{"formula": "cyclo[CCHCHCHCHCH]_ad + O_ad → cyclo[CCCHCHCHCH]_ad + OH_ad on the (100) surface of Rh", "xc": "r2SCAN+rVV10//rev-vdW-DF2", "remark": "not checked against measurements", "reaction energy at infinite separation of the adsorbed species [eV]": -0.05}
{"formula": "F-Si(110) surface with each top Si atom singly terminated", "case": "etch step (*Si)(*SiF)2SiF + Cl2(g) → (*Si)(*SiF)SiClF + *SiClF (Cl2 breaking the Si-Si chain bond), 1.25 nm² slab model", "xc": "HSE06-D3(BJ)//r2SCAN+rVV10", "remark": "not checked against measurements; other bonds change too", "reaction energy at the most favourable site found (product relative to separated reactants) [eV]": -2.04}